{"compound": "free-standing rock-salt (Fm-3m) AlN(100) slab with 8 cation layers", "system": "2×2 cell, with 2 H2O taken up on each face per 32 Å² cell", "method": "r2SCAN+rVV10", "remark": "not checked against measurements; it may have no barrier to the lower form; sensitive to the arrangement of H; only metastable; the k-mesh can miss a band edge", "VBM depth below the mean vacuum level of the two faces [eV]": 1.50, "EA (average of both surfaces) [eV]": 0.72, "calculated bandgap (counting any surface states) [eV]": 0.8}